Calculated properties

CoBaTe₂O₈ (No. 12)
functional: DFT (PBEsol)
Debye characteristic temperature from elastic data: 253.3 K

GaCdAsS (No. 160)
functional: DFT (PBEsol)
Debye characteristic temperature from elastic data: 279.2 K

SnMg₂Cs₄Si (No. 38)
functional: HSE06 hybrid DFT
Debye characteristic temperature from elastic data: 114.7 K

InGa2As2Sb (Imm2)
functional: MACE-MPA-0 (machine-learned potential)
Debye characteristic temperature from elastic data: 231.9 K

NiPt₂Ag₂Fe₅ (No. 25)
functional: EAM (force field)
Debye characteristic temperature from elastic data: 277.2 K

NaLi3Cu2As2 (Pm)
functional: DFT (PBEsol)
Debye characteristic temperature from elastic data: 319.1 K

VAlO3 (P21/m)
functional: DFT (PBEsol)
remark: not the ground state
Debye characteristic temperature from elastic data: 623.1 K

CdRbSbBr₂Cl₄ (No. 5)
functional: r2SCAN meta-GGA
Debye characteristic temperature from elastic data: 124.0 K

Zn₃MgSrO₅ (No. 8)
functional: rigid-ion Morse (force field)
Debye characteristic temperature from elastic data: 498.7 K

Sn₄Au₃Ag₃Sb₄ (No. 2)
functional: PET-MAD-S 1.6 (machine-learned potential)
Debye characteristic temperature from elastic data: 149.5 K

In3GaAs2Sb2 (Amm2)
functional: DFT (PBEsol)
Debye characteristic temperature from elastic data: 223.9 K

Co₃SiGe₃ (No. 8)
functional: SevenNet-0 (machine-learned potential)
Debye characteristic temperature from elastic data: 321.2 K